| formula | symmetry | system | theory | remark | result |
|---|---|---|---|---|---|
| C22H24O16Pr2 | #2 | - | r2SCAN+rVV10 | - | minimum H–O interatomic distance 0.98 Å; minimum H–C interatomic distance 1.08 Å; minimum C–O interatomic distance 1.25 Å; shortest C–C bond length 1.39 Å; minimum Pr–O interatomic distance 2.35 Å |
| Lu3B5O12 | #53 | N_O, site 4g at 0.25 0.66 0.25 | r2SCAN with HSE06 band edges | further charges may be stable | ZPL energy for electron capture by the 0 charge state 5.13 eV; lattice relaxation energy for electron capture by the 0 charge state 1.05 eV; ⟨ħω⟩ (e⁻ capture, initial q = 0) 103 meV; lower bound on the electron–phonon coupling strength (Huang–Rhys S) for electron capture at defect charge 0 10.2; classical ΔE_b for nonradiative electron capture at charge 0 3.93 eV; emission peak energy for radiative electron capture in charge state 0 4.07 eV |